DFT results

| crystal | symmetry | case | functional | result |
|---|---|---|---|---|
| MoCr₇ | I4/mmm, no. 139 | - | LDA | density of states N(E) averaged over approximately EF ± 0.2 eV 0.756 states/eV per atom |
| NiAs-type niobium(II) sulfide | - | - | rMS-RPBEl | density of states N(E) averaged over approximately EF ± 0.2 eV 0.650 states/eV per atom; mean Fermi speed 5.672 10⁵ m/s |
| MgHfAg4 | Cmmm | at 1.5 GPa | HSE06 | density of states N(E) averaged over approximately EF ± 0.2 eV 0.328 states/eV per atom |
| Pd₂Pt₂Al | C2/m, no. 12 | - | TASK | density of states N(E) averaged over approximately EF ± 0.2 eV 0.696 states/eV per atom |